Simulation summary

DFT (PBEsol) gives Mn2InCr3Se8 (manganese indium chromium selenide) (space group R-3m) a net magnetic moment of 0.00 μB per atom. DFT (r2SCAN) gives TaGa (space group Pnma) a volume of 16.2 Å³ per atom.